According to r2SCAN, orthorhombic SiS2 has a net magnetization of 0.0 μB per atom.

According to r2SCAN, Ca3(BO3)As [P63/mmc, hexagonal] has a net magnetization of 0.0 μB per atom.

According to r2SCAN, FeCo3Ni3 [R3m] has a mass per unit volume of 8.96 g/cc, an energy above the lowest-energy combination of other phases of 89 meV/atom, a cohesive energy of 4.68 eV/atom and a density of states at the Fermi energy of 0.90 per eV per atom.

According to r2SCAN+rVV10, Cs3PrSb2O6 [P-3m1, trigonal] has a mass per unit volume of 5.35 g/cc and an energy above the lowest-energy combination of other phases of -38 meV/atom.

In the lab, Ti3Sn (P63/mmc) shows a density of 6 g/cm³. According to r2SCAN, Ti3Sn [Cmcm] has a mass per unit volume of 6.03 g/cc, an energy above the lowest-energy combination of other phases of 5 meV/atom, a cohesive energy of 4.67 eV/atom and a density of states at the Fermi energy of 0.71 per eV per atom.

According to PBEsol+DMFT at 600 K with a fixed double counting, paramagnetic, Hf2NbAl [Cmcm] has an Eg (DMFT, paramagnetic) of 0.0 eV, a DMFT mass enhancement of 1.06, a Sommerfeld coefficient γ per formula unit from DMFT of 7.0 mJ/(mol K²), a largest DMFT instantaneous local moment m_inst along the spin quantisation axis of 1.73 μB and a largest long-lived local moment of the paramagnet along a single axis from dynamical mean-field theory of 0.17 μB.

At the r2SCAN+U level, LiV4O5F7 [P1, triclinic] shows a mass per unit volume of 3.63 g/cc and an energy above the lowest-energy combination of other phases of 33 meV/atom.

According to HSE06, with r2SCAN's spin-orbit correction, half-Heusler TiPdSn [F-43m] has a calculated absorber band gap in the cell of 0.71 eV.

At the HSEsol level, Hg2GeSiAs4 [I-4, tetragonal] shows a calculated lowest direct bandgap of 0.16 eV, a mass per unit volume of 6.95 g/cc and an energy above the lowest-energy combination of other phases of 7 meV/atom.

At the r2SCAN level, the (100) surface plane of La2ZnGa3 [Fmmm, orthorhombic] shows a surface formation energy of 1.2 J/m².

At the AFQMC on the volume (with the RPA's size correction and r2SCAN+rVV10's curve) level, Ga2Te2S [Imm2, orthorhombic] shows a bulk modulus from auxiliary-field quantum Monte Carlo of 28.7 GPa and a V_AFQMC of 28.06 A^3/atom.

According to r2SCAN, Gd3SbO7 [Cmcm, orthorhombic] has a shear elastic modulus of 89 GPa and a modulus of elasticity of 227 GPa.